Computed values

formula & case & functional & remark & result \\
\hline
Sc(MeCp)3 adsorbed on α-cristobalite SiO2(101) with 4.9 single silanols per nm² & coverage 0.61 per nm², intact & RPBE-D3//r2SCAN+rVV10 & the same calculation in r2SCAN+rVV10 missed its lab check; partly dissociated, with a bond stretched by over 18% & adsorption energy (negative if bound) -0.97 eV \\
aniline adsorbed on amorphous Si2N2O with 1.7 NH2, 3.4 OH and 3.4 NH per nm² & coverage 0.85 per nm², intact & ωB97M-V//r2SCAN+rVV10 & not checked against measurements; one small patch, and a learned potential made the glass; the surface is metastable, as it has a lower form & adsorption energy (negative if bound) -0.78 eV \\
TeEt2 adsorbed on hydroxylated α-Al2O3(0001), with 15.3 bridging OH per nm² & not dissociated, surface concentration 0.73E14 cm-2 & ωB97M-V//r2SCAN+rVV10 & not checked against measurements & adsorption energy (negative if bound) -0.73 eV \\
acetylacetone (enol) adsorbed on bare Si0.5Ge0.5(100), with buckled dimers (p(2×2)) & not dissociated, surface concentration 0.82E14 cm-2 & r2SCAN+rVV10 & this method missed its lab check; one random arrangement of the alloy & adsorption energy (negative if bound) -2.03 eV \\
Si(OEt)4 adsorbed on bare β-Ga2O3(010) & not dissociated, surface concentration 0.73E14 cm-2 & ωB97M-V//r2SCAN+rVV10 & not checked against measurements; the surface is metastable, as it has a lower form; a bond of the surface opens & adsorption energy (negative if bound) -3.80 eV \\
NHNH adsorbed on the Rh(211) surface & - & RPBE//rev-vdW-DF2 & the same calculation in rev-vdW-DF2 missed its lab check & adsorption energy E_ads (negative = bound) -1.52 eV; formation energy with NH3(g) and H2(g) as reference states 1.73 eV \\
PhSH adsorbed on Si(100)-(2×1), with one Cl on each dimer atom & not dissociated, surface concentration 0.85E14 cm-2 & HSE06-D3//r2SCAN+rVV10 & not checked against measurements & adsorption energy (negative if bound) -0.43 eV \\
CF2 adsorbed on hydroxylated monoclinic HfO2(001), with 7.6 bridging OH per nm² & coverage 0.95 per nm², intact & rev-vdW-DF2//r2SCAN+rVV10 & not checked against measurements; at best metastable, as a reacted form is lower in r2SCAN+rVV10 & adsorption energy (negative if bound) -1.31 eV \\
O3 adsorbed on β-Si3N4(0001) with 6.0 F and 6.0 NH per nm² & coverage 0.67 per nm², intact & HSE06-D3//r2SCAN+rVV10 & not checked against measurements; the gap nearly closes, so it's sensitive to the cell and method & adsorption energy (negative if bound) -0.21 eV \\
NO adsorbed on the Mo(111) surface & - & rev-vdW-DF2 & this method missed its lab check & adsorption energy E_ads (negative = bound) -3.55 eV; formation energy referenced to gas-phase NH3, H2O and H2 0.67 eV \\
Pt(MeCp)Me3 adsorbed on bare NiSi(010), in the setting Pnma, whose b is the shortest axis & not dissociated, surface concentration 0.89E14 cm-2 & rev-vdW-DF2 & not checked against measurements; may include a relaxation of the slab itself; partly dissociated, with a bond stretched by over 18%; the thin slab distorts; the surface is metastable, as it has a lower form; at best metastable, as a reacted form is lower in r2SCAN+rVV10 & adsorption energy (negative if bound) -1.42 eV \\
dicobalt hexacarbonyl tert-butylacetylene adsorbed on AlN(0001), with NH2 on three in four of the top Al atoms and NH3 on the rest & not dissociated, surface concentration 1.00E14 cm-2 & ωB97M-V//r2SCAN+rVV10 & not checked against measurements; the slab has an unscreened polarization field & adsorption energy (negative if bound) -1.00 eV \\
SiH4 on an a-InGaZnO4 surface with an OH density of 6.9 nm⁻² & not dissociated, surface concentration 0.86E14 cm-2 & RPBE-D3//r2SCAN+rVV10 & not checked against measurements; one small patch, and a learned potential made the glass; the surface is metastable, as it has a lower form & adsorption energy (negative if bound) -0.33 eV \\
InMe3 adsorbed on Ge(100)-(2×1), with one OH and one H on each dimer, and every OH on the same side of the row & not dissociated, surface concentration 0.78E14 cm-2 & rev-vdW-DF2//r2SCAN+rVV10 & not checked against measurements; at best metastable, as a reacted form is lower in r2SCAN+rVV10 & adsorption energy (negative if bound) -0.88 eV \\
SiH2I2 adsorbed on the hydroxylated (10-10) surface of wurtzite ZnO carrying 3.0 terminal OH, 3.0 bridging OH and 3.0 H2O per nm² & not dissociated, surface concentration 0.75E14 cm-2 & ωB97M-V//r2SCAN+rVV10 & not checked against measurements; at best metastable, as a reacted form is lower in r2SCAN+rVV10 & adsorption energy (negative if bound) -1.36 eV \\
adsorbed Ru(PF3)5 on Ru(0001) with preadsorbed N at 3.8 atoms/nm² & supercell area of 1.59 nm² & RPBE//rev-vdW-DF2 & the same calculation in rev-vdW-DF2 missed its lab check on clean surfaces & adsorption energy E_ads (negative = bound) 0.41 eV; adsorption energy relative to that on the clean surface (positive = destabilized) -0.01 eV \\
pyridine adsorbed on bare CoSi2(111), ending in a Si-Co-Si trilayer & not dissociated, surface concentration 0.91E14 cm-2 & rev-vdW-DF2 & not checked against measurements & adsorption energy (negative if bound) -1.23 eV \\
SiCl4 on clean hexagonal La2O3(0001) & not dissociated, surface concentration 0.83E14 cm-2 & r2SCAN+rVV10 & not checked against measurements; at best metastable, as a reacted form is lower in r2SCAN+rVV10 & adsorption energy (negative if bound) -1.75 eV \\
AsEt3 adsorbed on bare Cu(111) & not dissociated, surface concentration 0.67E14 cm-2 & r2SCAN+rVV10 & this method missed its lab check & adsorption energy (negative if bound) -1.79 eV \\
Ir(EtCp)(cod) adsorbed on Ir(111) precovered with 5.6 NH per nm² & 1.61 nm² cell, cod: 1,5-cyclooctadiene & optB88-vdW//rev-vdW-DF2 & the same calculation in rev-vdW-DF2 missed its lab check on clean surfaces; the layer has a lower arrangement that the search missed; the search may have missed a lower arrangement of the layer & adsorption energy E_ads (negative = bound) -1.37 eV \\
Ru(CO)4 adsorbed on Ru/Si-terminated CsCl-type RuSi(110) & - & r2SCAN+rVV10//rev-vdW-DF2 & the same calculation in rev-vdW-DF2 missed its lab check & adsorption energy E_ads (negative = bound) -3.69 eV; E_form using solid Ru and CH4, H2O and H2 gases as references 6.54 eV \\